{"compound": "KNaIn2I2Br2", "space_group": "P2/m", "method": "DFT (r2SCAN)", "remark": "doubtful: the cell and its end members may not have kept one structure", "energy of mixing ΔE_mix (reference states: KNaIn2I4 and KNaIn2Br4, both in space group P2/m) [meV/atom]": 10.42}